Simulation summary

Formula; Symmetry; System; Method; Result; measured
2H-SnS2; -; silver replacing tin (AgSn), site fraction 1/9; rVV10; "computed max. energy gap near E_F 0.450 eV; computed highest occupied to lowest unoccupied eigenvalue gap 0.000 eV"; undoped SnS2 (2H, P-3m1): band gap 2.2 eV (indirect)
Si2CGe; Cm; Ga substituting for Si (site 4 of 6), 5.56% Ga; DFT (r2SCAN); near-Fermi-level density of states (DOS, window half-width ≈ 0.4 eV) 0.100 states/eV per atom; -